* Zr<sub>3</sub>TaNb<sub>8</sub> [R3m, no. 160], ε<sub>biax</sub> = +1% in the (10-10) plane: DFT-PBEsol near-Fermi-level density of states (DOS, window half-width ≈ 0.4 eV) 1.430 states/eV per atom, total energy per atom referenced to zero strain 1.980 meV/atom, direction-averaged in-plane stress σ<sub>ip</sub> (positive for tension) 1.635 GPa